Relaxed structures from a DFT study of P on In's site near the interface of Al2O3 on In-terminated InP(001)

They can include metastable forms and reference structures, such as a clean host or a free molecule. Learned potentials proposed many of the starting structures, and made any amorphous part.

A periodic cell (Al58H2In55O98P49, charge +1, net moment 1 μB), relaxed in HSE06:
262
Lattice="11.8136 0 0 0 11.8136 0 0.3338 0.4991 31.6408" pbc="T T T"
In 6.415 5.708 0.014
In 0.496 0.143 0.067
O 7.851 10.827 0.104
In 8.965 3.069 0.161
In 2.725 3.322 0.244
In 11.489 6.299 0.174
In 6.054 0.033 0.432
In 8.897 9.219 0.887
In 2.906 9.097 0.971
P 4.495 4.748 1.572
P 7.394 1.775 1.706
P 10.266 4.655 1.707
P 1.512 1.715 1.828
P 1.34 7.424 1.847
P 7.291 7.482 1.774
P 10.612 10.774 1.855
P 4.522 10.635 2.034
In 5.873 3.264 3.15
In 8.939 0.302 3.2
In 11.784 3.194 3.192
In 3.035 6.08 3.22
In 8.819 6.092 3.258
In 11.827 9.111 3.311
In 2.946 0.323 3.382
In 5.943 8.987 3.364
P 4.503 1.776 4.747
P 1.502 4.633 4.684
P 7.35 4.639 4.746
P 10.33 7.586 4.719
P 7.465 10.574 4.685
P 10.331 1.769 4.757
P 4.388 7.587 4.79
P 1.515 10.559 4.795
In 5.961 0.223 6.17
In 11.798 0.237 6.193
In 2.949 3.183 6.197
In 8.846 3.202 6.232
In 5.905 6.121 6.226
In 11.85 6.131 6.169
In 8.891 9.093 6.193
In 2.961 9.095 6.274
P 1.473 1.703 7.676
P 7.399 1.692 7.708
P 4.403 4.655 7.687
P 10.363 4.676 7.681
P 1.459 7.616 7.719
P 7.392 7.632 7.668
P 4.464 10.591 7.691
P 10.353 10.555 7.699
In 2.937 0.224 9.144
In 5.874 3.168 9.128
In 8.895 6.178 9.125
In 8.884 0.214 9.17
In 11.808 3.167 9.15
In 2.944 6.128 9.155
In 5.921 9.094 9.152
In 11.803 9.09 9.209
P 7.357 4.708 10.534
P 4.403 1.697 10.63
P 1.46 4.654 10.646
P 4.432 7.6 10.617
P 7.401 10.551 10.644
P 10.356 1.696 10.665
P 10.34 7.593 10.714
P 1.452 10.61 10.687
In 8.762 3.196 11.972
In 5.892 0.211 12.071
In 2.988 3.235 12.079
In 5.969 6.179 12.078
In 2.909 9.036 12.054
In 11.794 0.254 12.227
In 11.814 6.07 12.172
In 8.871 9.118 12.157
P 7.327 1.759 13.479
P 4.515 4.658 13.526
P 4.445 10.459 13.482
P 10.191 4.548 13.599
P 1.45 7.605 13.63
P 7.416 7.615 13.638
P 1.588 1.764 13.69
P 10.295 10.602 13.697
In 3.047 6.12 14.936
In 8.942 0.564 15.04
In 5.981 9.189 15.039
In 3.049 11.912 14.972
In 5.892 3.149 15.051
In 8.792 6.036 15.106
In 11.686 8.988 15.119
P 10.396 2.992 15.184
P 0.621 2.501 15.552
P 1.716 4.329 16.304
P 4.708 1.34 16.426
P 1.33 10.658 16.431
P 4.538 7.562 16.483
P 7.413 10.779 16.462
P 7.353 4.542 16.647
P 10.426 7.314 16.662
In 2.803 8.954 17.565
In 8.866 9.073 17.592
In 3.149 2.734 17.706
In 8.831 2.724 17.814
In 0.421 5.757 17.986
In 6.285 6.431 17.981
O 1.34 7.622 18.359
In 6.102 12.082 18.449
O 7.285 8.103 18.597
H 10.146 3.4 18.721
O 1.568 1.905 18.838
In 1.173 11.675 18.774
O 7.791 1.352 19.113
O 4.475 3.294 19.161
O 2.764 10.3 19.205
O 8.628 10.203 19.391
O 3.447 5.986 19.64
O 4.347 0.688 19.746
O 0.647 4.62 19.798
O 5.664 10.247 19.824
Al 0.828 8.246 19.887
Al 7.145 9.277 19.932
Al 4.625 4.794 20.004
O 6.106 5.792 19.978
O 11.209 9.233 19.968
Al 1.108 2.913 20.206
Al 4.035 10.854 20.333
O 11.638 11.666 20.298
Al 10.074 10.681 20.375
Al 4.4 2.22 20.759
O 11.732 7.032 20.827
Al 7.971 1.423 20.931
O 11.422 2.474 20.995
O 2.242 8.304 20.978
O 6.261 2.171 21.113
Al 3.108 6.789 21.112
O 2.58 2.95 21.201
O 9.542 0.475 21.313
Al 0.428 5.473 21.348
O 7.133 8.228 21.398
Al 6.192 6.695 21.542
O 8.535 3.08 21.64
O 4.749 3.992 21.591
Al 10.814 8.406 21.646
O 9.486 9.654 21.727
Al 11.371 0.823 21.881
O 2.093 5.621 22.05
O 3.181 10.632 21.952
Al 10.249 3.253 22.109
Al 6.702 3.664 22.116
O 4.531 6.913 22.126
O 7.309 11.95 22.116
O 4.274 1.134 22.338
O 10.88 4.905 22.344
Al 2.126 9.253 22.528
O 1.252 0.91 22.576
Al 3.041 4.074 22.578
O 6.905 5.43 22.558
O 9.748 7.41 22.674
O 0.307 9.112 22.656
Al 5.957 1.056 22.807
Al 8.356 8.607 22.75
Al 8.932 11.494 23.011
Al 2.849 12.098 23.026
O 10.816 11.488 23.261
O 10.963 2.285 23.413
O 6.496 2.662 23.553
Al 10.199 6.015 23.634
O 1.577 3.742 23.749
O 2.823 8.09 23.708
O 4.106 4.759 23.857
O 8.456 10.002 23.922
Al 1.048 2.045 23.975
Al 3.773 6.567 23.97
Al 11.778 10.262 24
O 8.796 1.122 24.134
O 7.522 7.716 24.068
O 1.798 10.355 24.186
Al 7.195 6.01 24.257
O 8.89 5.196 24.442
O 2.777 1.246 24.549
O 6.128 0.428 24.577
O 11.668 6.362 24.571
Al 7.3 1.734 24.795
Al 1.138 5.113 24.866
O 5.25 6.832 24.883
Al 10.251 1.64 25.092
Al 2.374 8.963 25.19
Al 8.116 8.966 25.344
O 12.039 1.447 25.412
Al 4.986 4.603 25.391
O 6.735 4.766 25.42
O 2.571 5.969 25.367
O 10.973 9.579 25.404
O 6.316 9.581 25.627
O 9.405 7.607 25.764
Al 8.472 4.136 25.906
Al 11.324 7.782 25.867
O 10.174 3.333 25.958
Al 3.661 1.43 26.08
O 4.563 3.004 26.127
Al 5.373 8.166 26.07
Al 6.046 11.265 26.066
O 7.788 2.505 26.237
O 1.217 8.328 26.33
O 3.692 8.765 26.311
O 1.005 4.301 26.445
O 9.696 0.48 26.485
O 4.541 11.85 26.746
O 8.569 9.739 26.922
Al 10.242 10.537 26.889
Al 0.717 1 27.007
O 4.46 5.352 27.017
Al 2.585 5.108 27.145
Al 11.375 3.613 27.237
O 11.073 6.559 27.194
Al 9.307 6.661 27.246
O 6.553 7.465 27.25
O 12.03 11.198 27.235
O 2.356 1.464 27.313
O 8.631 5.061 27.44
O 6.902 12.108 27.413
Al 8.396 1.303 27.592
Al 2.572 8.12 27.711
Al 4.778 3.672 27.887
O 11.501 2.02 28.043
O 1.905 6.461 28.091
Al 5.534 6.344 28.265
Al 7.661 8.87 28.28
O 3.039 3.821 28.368
O 10.807 9.439 28.419
O 4.146 7.593 28.489
Al 5.361 12.211 28.538
O 4.852 2.106 28.622
O 6.139 4.643 28.624
Al 12.071 6.16 28.556
O 8.554 2.698 28.746
O 8.835 7.483 28.675
O 6.111 9.69 28.673
O 11.66 4.455 28.812
O 1.985 9.559 28.82
Al 0.39 10.397 28.77
Al 3.035 1.954 28.946
Al 7.861 4.268 28.909
O 9.183 12.146 29.04
O 3.67 11.974 29.336
Al 10.625 1.255 29.417
Al 5.151 8.565 29.568
Al 10.016 8.413 29.683
O 11.477 7.13 29.817
O 8.494 9.56 29.773
O 6.055 7.081 29.945
Al 3.006 10.525 29.949
O 11.766 11.742 29.893
Al 8.009 11.218 29.984
O 6.423 12.065 30.021
O 1.706 2.174 30.144
Al 0.538 3.514 30.178
O 8.079 4.832 30.627
O 10.872 2.518 30.722
O 4.134 9.38 30.698
H 4.235 3.043 30.86
O 1.25 4.75 31.212
O 10.356 8.432 31.441
O 2.088 10.849 31.405

A periodic cell (Al58H2In56O98P48), relaxed in r2SCAN:
262
Lattice="11.8136 0 0 0 11.8136 0 0.3338 0.4991 31.6408" pbc="T T T"
In 0.492 0.148 0.07
In 8.969 3.07 0.144
O 7.882 10.871 0.108
In 2.743 3.325 0.221
In 11.496 6.305 0.16
In 6.051 0.056 0.426
In 8.91 9.243 0.901
In 2.917 9.096 0.993
P 4.506 4.768 1.535
P 7.399 1.794 1.694
P 10.274 4.658 1.688
P 1.531 1.727 1.814
P 1.344 7.414 1.836
P 7.298 7.5 1.753
P 10.633 10.792 1.849
P 4.535 10.647 2.027
In 5.881 3.291 3.134
In 8.954 0.319 3.192
In 11.806 3.206 3.181
In 3.054 6.081 3.211
In 8.832 6.105 3.241
In 11.846 9.119 3.303
In 2.961 0.339 3.379
In 5.961 8.998 3.361
P 4.532 1.786 4.728
P 10.357 1.779 4.742
P 1.539 4.623 4.673
P 7.371 4.649 4.727
P 10.35 7.588 4.699
P 7.495 10.576 4.668
P 4.412 7.587 4.776
P 1.54 10.563 4.78
In 0.066 6.128 6.146
In 5.994 0.231 6.156
In 11.831 0.249 6.188
In 2.996 3.189 6.208
In 8.87 3.211 6.221
In 5.936 6.129 6.226
In 8.917 9.093 6.191
In 2.989 9.1 6.265
P 1.522 1.701 7.668
P 7.429 1.697 7.686
P 4.465 4.651 7.694
P 10.396 4.677 7.652
P 1.498 7.597 7.682
P 7.428 7.627 7.666
P 4.505 10.59 7.663
P 10.381 10.566 7.673
In 3.005 0.228 9.147
In 11.852 3.18 9.138
In 8.933 6.159 9.131
In 5.952 9.098 9.149
In 8.913 0.226 9.161
In 5.949 3.174 9.162
In 2.985 6.124 9.15
In 11.834 9.074 9.158
P 4.47 1.702 10.636
P 10.4 1.699 10.627
P 1.503 4.662 10.625
P 7.467 4.665 10.59
P 4.485 7.585 10.603
P 1.508 10.559 10.605
P 7.431 10.559 10.624
P 10.385 7.597 10.666
In 2.956 9.03 12.04
In 5.985 0.247 12.103
In 11.857 0.203 12.123
In 2.973 3.182 12.088
In 8.938 3.207 12.09
In 6.009 6.14 12.076
In 8.881 9.078 12.118
In 11.86 6.102 12.155
P 4.462 10.501 13.448
P 4.535 4.63 13.512
P 1.49 1.739 13.583
P 7.473 1.744 13.554
P 1.505 7.622 13.617
P 7.446 7.581 13.623
P 10.323 10.571 13.58
P 10.395 4.623 13.651
In 3.102 6.133 14.945
In 3.015 11.989 14.884
In 5.961 9.154 14.996
In 8.948 0.329 15.105
In 5.972 3.172 15.051
In 11.651 8.979 15.074
In 11.703 3.019 15.186
In 8.96 6.129 15.153
P 1.797 4.419 16.345
P 1.372 10.654 16.319
P 4.738 1.332 16.371
P 4.56 7.579 16.514
P 7.309 10.73 16.463
P 7.474 4.547 16.613
P 10.507 7.426 16.724
P 10.505 1.455 16.776
In 2.881 9.105 17.545
In 8.861 9.098 17.547
In 3.139 2.667 17.631
In 6.385 6.411 17.91
In 8.927 2.909 18.114
In 1.509 5.726 18.365
O 1.43 7.776 18.384
In 6.097 12.101 18.431
O 7.303 8.094 18.603
In 0.928 11.765 18.575
O 1.558 1.932 18.844
O 4.391 3.337 19.146
O 7.755 1.397 19.151
O 2.617 10.398 19.203
H 9.532 3.997 19.316
O 8.543 10.255 19.386
O 4.347 0.722 19.745
O 3.267 5.972 19.673
O 5.561 10.218 19.786
O 0.709 4.593 19.939
O 5.982 5.88 19.94
Al 0.823 8.37 19.884
Al 7.08 9.291 19.894
Al 4.569 4.824 19.988
O 11.134 9.247 19.955
Al 1.099 2.876 20.257
Al 10 10.706 20.344
Al 3.942 10.891 20.291
O 11.575 11.674 20.273
Al 4.365 2.249 20.749
Al 7.916 1.444 20.949
O 11.798 7.089 20.855
O 11.375 2.469 21.002
O 2.246 8.376 20.997
O 6.216 2.219 21.135
O 2.567 2.929 21.246
Al 3.046 6.848 21.186
O 9.491 0.502 21.33
Al 0.401 5.513 21.411
O 7.095 8.265 21.392
Al 6.16 6.732 21.521
O 4.699 4.052 21.579
Al 10.788 8.438 21.629
O 8.483 3.088 21.713
O 9.454 9.698 21.734
Al 11.326 0.812 21.851
O 3.147 10.679 21.96
Al 10.211 3.272 22.115
Al 6.68 3.693 22.139
O 2.079 5.662 22.131
O 4.503 6.924 22.121
O 7.25 11.969 22.125
O 4.234 1.188 22.345
O 10.837 4.93 22.359
O 6.868 5.467 22.548
O 1.2 0.923 22.572
Al 3.022 4.078 22.595
O 0.275 9.164 22.646
Al 2.1 9.306 22.551
O 9.721 7.439 22.657
Al 8.323 8.641 22.734
Al 5.907 1.085 22.815
Al 8.89 11.515 23.008
Al 2.816 12.147 23.005
O 10.774 11.528 23.286
O 10.926 2.33 23.44
O 6.428 2.7 23.585
Al 10.151 6.046 23.635
O 2.797 8.11 23.717
O 1.543 3.754 23.753
O 4.088 4.752 23.881
O 8.424 10.031 23.93
Al 0.989 2.062 23.969
Al 3.736 6.567 23.996
Al 11.739 10.291 24.007
O 8.741 1.146 24.138
O 7.509 7.739 24.059
O 1.757 10.368 24.216
Al 7.127 6.047 24.26
O 8.846 5.221 24.444
O 2.74 1.255 24.548
O 6.074 0.449 24.583
O 11.636 6.383 24.565
Al 7.249 1.756 24.81
Al 1.099 5.126 24.866
O 5.241 6.869 24.852
Al 10.218 1.643 25.078
Al 2.341 8.977 25.206
Al 8.093 8.978 25.337
O 12.008 1.444 25.414
Al 4.976 4.524 25.386
O 6.706 4.778 25.422
O 2.533 5.986 25.371
O 10.937 9.587 25.404
O 6.291 9.587 25.613
O 9.38 7.616 25.764
Al 8.443 4.148 25.895
Al 11.295 7.79 25.867
O 10.139 3.336 25.962
Al 3.635 1.392 26.073
O 4.562 2.95 26.134
Al 5.349 8.179 26.059
Al 6.021 11.264 26.057
O 7.746 2.522 26.256
O 1.185 8.331 26.347
O 3.665 8.758 26.324
O 0.982 4.294 26.442
O 9.667 0.483 26.475
O 4.507 11.812 26.75
O 8.535 9.746 26.926
Al 10.209 10.542 26.888
Al 0.699 0.989 27.001
O 4.442 5.321 26.99
Al 2.567 5.094 27.142
Al 11.349 3.602 27.234
O 11.048 6.547 27.184
Al 9.28 6.66 27.242
O 6.529 7.459 27.231
O 12.011 11.185 27.23
O 2.339 1.446 27.316
O 8.602 5.062 27.437
O 6.88 12.106 27.403
Al 8.372 1.303 27.589
Al 2.546 8.102 27.718
Al 4.767 3.644 27.893
O 11.484 2.008 28.04
O 1.88 6.442 28.092
Al 5.517 6.329 28.246
Al 7.623 8.871 28.277
O 3.025 3.802 28.367
O 10.773 9.434 28.414
Al 12.042 6.147 28.549
O 4.119 7.559 28.495
Al 5.344 12.168 28.539
O 4.842 2.075 28.626
O 6.119 4.63 28.624
O 6.052 9.691 28.633
O 8.806 7.485 28.67
O 8.537 2.689 28.761
O 11.632 4.443 28.811
O 1.962 9.534 28.831
Al 0.37 10.379 28.766
Al 3.025 1.925 28.949
Al 7.848 4.266 28.905
O 9.181 12.131 29.023
O 3.648 11.95 29.343
Al 10.622 1.24 29.418
Al 5.126 8.554 29.558
Al 9.986 8.411 29.683
O 11.44 7.124 29.8
O 8.447 9.555 29.781
O 6.071 7.09 29.912
O 11.762 11.727 29.888
Al 2.981 10.503 29.963
Al 8.018 11.226 29.998
O 6.417 12.038 30.014
O 1.701 2.166 30.143
Al 0.535 3.511 30.171
O 8.094 4.851 30.605
O 10.881 2.501 30.722
O 4.121 9.363 30.701
H 4.253 3.008 30.856
O 1.258 4.761 31.182
O 10.363 8.459 31.432
O 2.072 10.833 31.422
In 6.77 6.229 31.637
